Calculated properties

When CoCu (P-6m2, no. 187) (ε_[11-20] = +0.8%, uniaxial) is calculated with DFT (PBE), the average DOS within approximately ±0.2 eV of the Fermi level is 0.984 states/eV per atom, the mean Fermi velocity ⟨v_F⟩ is 3.184 10⁵ m/s, the electron spin polarization in an energy window around E_F is -65.07 % and the largest on-site spin moment is 1.609 Bohr magnetons. We ran LDA (VWN) on Zr4C3N (Pm-3m, no. 221) (in the Ti4C3N lattice) (remark: doubtful) and found that its average DOS within approximately ±0.2 eV of the Fermi level is 0.168 states/eV per atom. We ran DFT-LDA on L12 Co3Pt (under 10 GPa pressure) and found that its average DOS within approximately ±0.2 eV of the Fermi level is 1.288 states/eV per atom, its mean Fermi velocity ⟨v_F⟩ is 3.249 10⁵ m/s, its electron spin polarization in an energy window around E_F is -46.29 % and its largest on-site spin moment is 1.598 Bohr magnetons. When Ta3GeSn2 (P3m1, no. 156) is calculated with DFT (PBE), the average DOS within approximately ±0.2 eV of the Fermi level is 0.792 states/eV per atom. When TiWSi4 (Amm2, no. 38) (biaxial ε_∥ = +0.8%, (001) plane) is calculated with DFT (PBE), the average DOS within approximately ±0.2 eV of the Fermi level is 0.546 states/eV per atom, the total energy per atom referenced to zero strain is 1.415 meV per atom and the mean in-plane stress σ_∥ (positive = tensile) is 2.320 GPa. When a 2D form of Nb3S5Se is calculated with PW91, the average DOS within approximately ±0.2 eV of the Fermi level is 0.778 states/eV per atom. When CdSbSnBr (Pmmn) (+1.5% uniaxial strain along [010]) is calculated with DFT (PBEsol), the average DOS within approximately ±0.2 eV of the Fermi level is 0.273 states/eV per atom, the total energy per atom referenced to zero strain is 0.566 meV per atom and the uniaxial tensile stress (negative in compression) is 0.364 GPa. When a 2D form of TaSe2 is calculated with DFT (PBE), the average DOS within approximately ±0.2 eV of the Fermi level is 0.811 states/eV per atom.